low-cristobalite SiO$_2$(101) carrying 4.9 single (Q³) SiOH groups per 100 Å², reaction O-SiHCl2* + O → O-SiCl2* + OH (hydrogen abstraction by a radical; following O-H* + SiHCl3 → O-SiHCl2* + HCl; the grafted Si is bonded to one O of the surface), computational cell spanning 1.63 nm^2 by r2SCAN+rVV10 → position of the slab's highest filled level on the vacuum scale prior to the reaction step -8.08 eV, E$_{LUMO}$ of the slab vs. vacuum (before the step) -1.37 eV